Simulation summary

With LC-ωPBE-D3(BJ)/SMD//B3LYP-D4 with no outer waters, we obtain for [Zn(H2O)6]²⁺ + C3H5NO2S²⁻ = [Zn(C3H5NO2S)(H2O)2] + 4 H2O (aqueous) (ligand, in any protonation state: L-cysteinate) (remark: the same calculation in ωB97M-V/SMD missed its lab check; the method's mean absolute error on like measurements is 8.8 log units) a log10 of the binding constant at 25 °C of 31.0.
With rev-vdW-DF2, we obtain for the reaction Ru(dmpd)2(g) + 7 N2H4(g) → Ru(s) + 14 HCN(g) + 18 H2(g) (dmpd: 2,4-dimethylpentadienyl) (remark: this method missed its lab check, putting depositions too far uphill) an electronic reaction energy of 17.64 eV, a reaction free energy with each gas at 1 bar (200 °C) of -3.25 eV, a reaction free energy with each gas at 1 bar (300 °C) of -6.60 eV and a reaction free energy with each gas at 1 bar (400 °C) of -10.00 eV.
Calculations on the gas-phase dissociative electron attachment e⁻ + SnH3(iPr) → SnH3 + iPr⁻ with B2GP-PLYP-D3(BJ)//ωB97X-D3(BJ) (remark: not checked against measurements) yield a thermochemical threshold energy at 0 K of 2.93 eV.
With r2SCAN+rVV10, we obtain for the etch step (*Si)2SiCl2 + HCl(g) → (*Si)SiCl3 + *SiH (HCl breaking the Si-Si back bond; once the site has reacted with 1 Cl2) on Si(100)-(2×1), with one Cl on each dimer atom (1.18 nm² cell) (remark: includes the strain of a crowded layer) a zero-point correction to the activation barrier (from the adsorbed state) of -0.07 eV, a zero-point correction to the transition-state energy (relative to the separated reactants) of -0.05 eV, a zero-point correction to the adsorption energy before reaction of 0.02 eV and a zero-point correction to the reaction energy (from the separated reactants to the product) of 0.08 eV.
With rev-vdW-DF2, we obtain for the band of the rock of GeH3 bonded to Si (mixed with the motion of the slab's own bonds; 4 modes per cell) at the reacting site after the step Ge2H6(g) → GeH3* + GeH3* (at the two atoms of one dimer (bare Si and bare Si)) on (2×1)-reconstructed Si0.25Ge0.75(001) surface terminated with hydrogen except at the reaction site (lateral cell size 2.5 nm²) (remark: the product may have lower forms) a harmonic wavenumber (intensity-weighted mean) of 449 cm-1.
Calculations on an In atom (bonded to 6 O at 2.15 to 2.24 Å) in InGaZnO4 in the amorphous state (pristine, quenched model 7) with DFT-r2SCAN (remark: such values missed their lab check, which had only other elements; a learned potential made the glass) yield a quadrupole coupling C_Q of ¹¹⁵In of 90 MHz and a field-gradient asymmetry η of 0.78.
With HSE06-D3(BJ) on r2SCAN+rVV10 geometries, we obtain for one H2 molecule on free-standing monolayer 1H-MoS2 with O in place of one S of the upper face (remark: r2SCAN+rVV10 missed its lab check on the few such cases measured) an adsorption energy (in its physisorption well on the upper side, negative if bound) of -0.107 eV.
Calculations on the reaction Si-O + HCl → Si-Cl + H-O of one molecule with one Si-O bond in porous methylated silica glass (SiCOH) containing two CH3 groups per three Si (modeled by Si27C18O45H54) (one site picked for a low-lying TS, d(Si–O) = 1.63 Å, ∠Si–O–Si = 144°, attacked Si bound to 3 O + 1 C, leaving O to 2 Si) with PBE0-D3(BJ) on r2SCAN+rVV10 geometries (remark: the same calculation in r2SCAN+rVV10 missed its lab check on reaction energies; the glass is a bond-switching model) yield a reaction energy (from the free gas and the empty glass, negative if favourable) of -0.07 eV.